Computed values

Formula, Symmetry, Case, Method, Remark, Result
Al4N3P, Pm, "F(i) (q = 0) defect, 32-atom cell", DFT (LDA), doubtful, total spin magnetic moment of the cell 0.264 μB; maximum local spin moment 0.054 μB
MoCo2(001) surface, Cmcm, 4.1 Å film, DFT-PBEsol, -, surface formation energy 2.86 J/m^2
Ta8Co3NiAl12, R-3m, -, EAM (force field), doubtful: it relaxed to a cell whose proportions differ from the given one's by over 8%, "c44 34.34 GPa; highest zone-center phonon frequency of the computed cell 452.4 cm⁻¹; ΔH_mix relative to Ta2NiAl3 (R-3m) and Ta2CoAl3 (R-3m) -0.009 meV per atom; Poisson's ratio from the Hill-averaged bulk and shear moduli 0.368; speed of sound (longitudinal, polycrystalline) 4.477 km/s; transverse wave speed cT in a polycrystalline solid 2.047 km/s"
Ba2PoMnO6(110) surface, Fm-3m, 8.7 Å film, DFT-r2SCAN, not the ground state, net magnetization 0.30 μB per atom
Sc2S, P4/nmm, -, MS-PBEl, doubtful: it includes the strain energy of another functional's geometry, formation energy from the elements -1.24 eV atom⁻¹
M-type GdTaO4, C2/c, "Nb substituting for Ta, 1 in 4", DFT-PBEsol, -, unit-cell parameter a 7.005 Å; unit-cell edge length b 11.02 Å; length of lattice vector c 5.068 Å; average nearest-neighbor distance at the 4-coordinate dopant site 1.897 Å; relative variation of the volume per atom 0.018 %
NbIn, I4/mmm, "V(Nb) (q = 0) defect, 24-atom cell", r2SCAN+SOC, -, density of states within about 0.4 eV of the Fermi energy 0.579 states/eV per atom
In2GaAl3Sb6, P-4m2, "V(Sb) (q = 0) defect (site 3 of 3), 24-atom cell, from the pure elements", DFT-r2SCAN, -, energy of formation 3.22 eV